perovskite RhSmO₃, (100) slab, t_film = 5.7 Å; HSE06 hybrid DFT (remark: doubtful: it includes the strain energy of another functional's geometry); surface energy 1.56 J/m2
SnNi₂Tb₂ (space group P4/mbm), (100) slab, t_film = 3.6 Å; DFT (PBEsol); surface energy 1.43 J/m2
RuCu5 (space group C2/m), (100) surface, 15.4 Å film; HSE06 hybrid DFT (remark: doubtful: it includes the strain energy of another functional's geometry); surface energy 1.51 J/m2
Pt₃Ti₂ZrSi₃ (space group P3m1), (112̄0) slab, t_film = 8.4 Å; DFT (PBEsol); surface energy 2.23 J/m2